Computed values

At the DFT-PBEsol level, a substitutional Cl impurity at the O site in bismuth oxysulfide (Bi2O2S) [I4/mmm] (1 out of 10) (remark: doubtful) shows a ΔE_sub of 3.13 eV.
At the MACE-MPA-0 (machine-learned potential) level, La at a substitutional site in body-centered cubic lithium metal (1 out of 54) shows a ΔE_sub of 0.73 eV.
At the PET-MAD-S 1.6 (machine-learned potential) level, Pb substituting for Sb (next to 8 Cu and 4 Ni) in Ni3Cu3Sb2 [P-4m2] (1 in 8) shows a ΔE_sub of 0.78 eV.
At the PBE+D3(BJ) level, a substitutional Bi impurity at the Ge site (next to 1 Ge and 3 Sn) in SnGeSi [P3m1] (1 out of 8) shows a ΔE_sub of 1.01 eV.
At the DFT-PBE level, Ag substituting for Pt (site 3 of 4) in Pt2PbO4 [P-1] (1 in 8) (remark: doubtful: it includes the strain energy of another functional's geometry) shows a ΔE_sub of 1.15 eV.
According to DFT (LDA), a substitutional Sb impurity at the Ge site (next to 2 Si and 2 Sn) in SnSi2Ge3 [Cm] (+2.4% biaxial strain in the (001) plane, 1/15 doping) (remark: doubtful: it includes the strain energy of another functional's geometry) has a ΔE_sub of 0.43 eV.
According to PET-OMat-S (machine-learned potential), a substitutional vanadium impurity at the Ti site in titanium nickel silicide (TiNiSi2) [P4/mmm] (1 out of 8) has a ΔE_sub of 0.65 eV.
At the PBE+D3(BJ) level, a substitutional Ge impurity at the Ga site in chalcopyrite copper gallium selenide (1 out of 8) (remark: doubtful: it includes the strain energy of another functional's geometry) shows a ΔE_sub of 1.45 eV.
According to DFT-PBEsol, Sb substituting for Pb (site 6 of 6) in Pb6SSe3Te2 [P3m1] (1 in 18) has a ΔE_sub of 1.22 eV.
According to PET-MAD-S 1.6 (machine-learned potential), a substitutional Pb impurity at the Ag site in silver aluminium selenide (AgAlSe2) [I212121] (-1.5% biaxial strain in the (100) plane, 1/8 doping) has a ΔE_sub of 0.73 eV.
At the PBE+D3 level, a substitutional Ga impurity at the Sn site in SnSi3C2Ge2 [P3m1] (1 out of 4) (remark: doubtful: it includes the strain energy of another functional's geometry) shows a ΔE_sub of -1.03 eV.
At the PBE+D3 level, a substitutional Te impurity at the Bi site in cubic sodium bismuthide (1 out of 8) shows a ΔE_sub of -0.96 eV.